Computed values

crystal & space group & method & calculated band-gap energy [eV] \\
\hline
Cr4Cd2TeS7 & R3m & HSE & 1.44 \\